DFT results

r2SCAN predicts that Ba3BN3 (space group P4/mmm) has a magnetic moment of 0.00 μB/atom.
r2SCAN+rVV10 gives CsTl4F5 (space group P-1) a magnetic moment of 0.00 μB/atom.
r2SCAN predicts that AgScF4 (space group I4/mcm) has an atomic volume of 12.7 Å^3/atom.
r2SCAN gives Zn2GaB3S8 (space group P-4) an atomic volume of 16.9 Å^3/atom.